Simulation summary

We ran rev-vdW-DF2 on Si/Ir(111) (1.7 silicon atoms per square nanometre, energetically most favourable site) (remark: this method missed its lab check on pure metals) and found that its adsorption energy (Si taken from solid Si, negative if exothermic) is -1.36 eV.

We ran r2SCAN+rVV10 on AlMe3 adsorbed on a free monolayer of MoSe2 (coverage 0.66 per nm², intact) (remark: not checked against measurements) and found that its E(adsorbate/surface) − E(surface) − ½E(Al2Me6) is 0.02 eV.

We ran rev-vdW-DF2//r2SCAN+rVV10 on AlMe3 adsorbed on α-quartz SiO2(0001) with 9.7 geminal silanols per nm² (coverage 0.70 per nm², intact) (remark: the same calculation in r2SCAN+rVV10 missed its lab check) and found that its E(adsorbate/surface) − E(surface) − ½E(Al2Me6) is -0.39 eV.

We ran r2SCAN+rVV10 on AlCl3 adsorbed on Cu(100), with half a layer of Cl in fourfold hollows (c(2×2)) (adsorbed as the whole molecule, 0.99 per square nanometre) (remark: not checked against measurements) and found that its E_ads (vs. ½ Al2Cl6) is 0.02 eV.

When the reaction P2(g) → P2* (adsorption of a growth species) on clean Si(111)-2×2 adatom surface (1.54 nm² surface cell) is calculated with HSE06-D3(BJ)//r2SCAN+rVV10 (remark: not checked against measurements; a bond of the slab itself opens; includes a rearrangement of the surface), the ΔE_ads (negative when energetically favorable) is -3.57 eV.

We ran ωB97M-V//r2SCAN+rVV10 on BH3 adsorbed on fluorinated α-Al2O3(0001), with 15.3 bridging F per nm² (coverage 0.73 per nm², intact) (remark: not checked against measurements) and found that its E_ads (vs. ½ B2H6) is 0.76 eV.

We ran ωB97M-V//r2SCAN+rVV10 on Al(CH3)3 adsorbed on the bare InP(110) surface (adsorbed as the whole molecule, 0.68 per square nanometre) (remark: the same calculation in r2SCAN+rVV10 missed its lab check) and found that its E(adsorbate/surface) − E(surface) − ½E(Al2Me6) is -0.90 eV.

When the reaction GaCl(g) → GaCl* (adsorption of a growth species) on AlN(0001)-2×2, N adatom structure, H-covered (1.00 nm² surface cell) is calculated with HSE06-D3(BJ)//r2SCAN+rVV10 (remark: not checked against measurements; a bond of the slab itself opens), the ΔE_ads (negative when energetically favorable) is -1.41 eV.

We ran RPBE on rescaled rev-vdW-DF2 geometries on H* on Si-terminated IrSi(011) (axes b < a < c, 1.3 H atoms/nm², most stable site) (remark: the same calculation in rev-vdW-DF2 missed its lab check on pure metals) and found that its E_ads(H) vs. ½ H2(g) (exothermic if < 0) is -0.31 eV.

When AlMe2Cl adsorbed on β-Si3N4(0001) with 6.0 NH2 and 6.0 NH per nm² (adsorbed as the whole molecule, 0.67 per square nanometre) is calculated with HSE06-D3//r2SCAN+rVV10 (remark: not checked against measurements), the adsorption energy relative to ½ [AlMe2Cl]2 is -1.19 eV.

When AlCl3 adsorbed on Ge(100)-(2×1), with one OH and one H on each dimer, and every OH on the same side of the row (coverage 0.78 per nm², intact) is calculated with r2SCAN+rVV10 (remark: not checked against measurements), the E_ads (vs. ½ Al2Cl6) is -1.65 eV.

When AlCl3/(2×1)-O/W(110) with half a monolayer of threefold-site O (adsorbed as the whole molecule, 0.88 per square nanometre) is calculated with r2SCAN+rVV10 (remark: not checked against measurements; at best metastable, as a reacted form is lower in r2SCAN+rVV10), the E_ads (vs. ½ Al2Cl6) is -1.24 eV.

We ran rev-vdW-DF2 on r2SCAN+rVV10 geometries on one N2 molecule on free-standing monolayer 1H-MoS2 with one S vacancy in the upper face (remark: r2SCAN+rVV10 missed its lab check on the few such cases measured) and found that its adsorption energy (in its physisorption well on the upper side, negative if bound) is -0.139 eV.

When the surface-bound S atom on a slab of CoSi(100) with Co and Si in the top layer (1.3 sulfur atoms per square nanometre, energetically most favourable site) is calculated with BEEF-vdW on rescaled rev-vdW-DF2 geometries (remark: the same calculation in rev-vdW-DF2 missed its lab check on pure metals; the clean slab may be magnetic), the S adsorption energy E_ads referenced to gas-phase H2S minus H2 (negative values are exothermic) is -1.28 eV.

When the reaction GaCl(g) → GaCl* (adsorption of a growth species) on InN(0001) with adsorbed H (H-covered to 0.75 monolayer, 1.30 nm² periodic surface cell) is calculated with RPBE//r2SCAN+rVV10 (remark: not checked against measurements), the ΔE_ads (negative when energetically favorable) is -0.66 eV.

We ran HSE06-D3(BJ) on r2SCAN+rVV10 geometries on one He atom on free-standing monolayer 1H-WSe2 with two Se vacancies, one in each face and as close as they can be (remark: r2SCAN+rVV10 missed its lab check on the few such cases measured) and found that its energy of physisorption (negative if energetically favourable) is -0.028 eV.